Calculated properties

formula & case & theory & remark & E$_{ads}$ for reactive adsorption from the gas phase (negative if exothermic) [eV] \\
\hline
SF$_{4}$ on Si(100)-(2×1) where every dimer carries one OH on one atom and one H on the other, the OH always on the same side of the row & coverage 0.85 per nm², reacted: split into SF2 (unbound) and 2 × F (on Si), 2 S-F bonds opened & HSE06-D3//r2SCAN+rVV10 & not checked against measurements; other products may be lower & -2.18 \\
CF$_{3}$COOH on amorphous SiO$_{2}$ carrying OSiMe3 and OH at 2.1 and 2.1 per nm², respectively & coverage 0.69 per nm², reacted: C3H4O2F3 (with CH3 from the surface, on Si) & RPBE-D3//r2SCAN+rVV10 & not checked against measurements; one small patch, and a learned potential made the glass; the surface is metastable, as it has a lower form; other products may be lower & -1.23 \\